Calculated properties

crystal  symmetry  theory  remark  net moment [μB/atom]
Rb2Pd3Se4  Fmmm  r2SCAN+rVV10  -  0.00
tetragonal Mn2CsAsTe  I4mm  r2SCAN+rVV10  -  0.00
KBO2  Cmc21  r²SCAN  -  0.00
monoclinic Tm4N2S3  C2/m  r²SCAN  4f moments left out  0.00
monoclinic Ni2CrVSi2  P21/m  r²SCAN  -  0.00
rhombohedral Ru3ReTa4  R-3m  PBE  -  0.00
rhombohedral CrAlAu2O4  R-3m  r2SCAN+U  -  0.00
hexagonal CuB9N9I  P-6  r²SCAN  -  0.00
CsCl-type CsI  Pm-3m  PBEsol  -  0.00
trigonal SnHg3Se2F6  P-3m1  r2SCAN+rVV10  -  0.00
Eu2ZnH4I2  C2  r²SCAN  the magnetic order is undecided  1.56
tetragonal CrLi3H5  P4/mbm  r²SCAN  -  0.00
monoclinic NiZr3Si3  C2/m  r²SCAN  -  0.00
monoclinic Ti2TlCsO5  Cm  HSEsol  -  0.00
orthorhombic AuPtHo6  Amm2  r²SCAN  4f moments left out; the magnetic order is undecided  0.33
monoclinic Sc2K3Sb3  C2/m  r²SCAN  -  0.00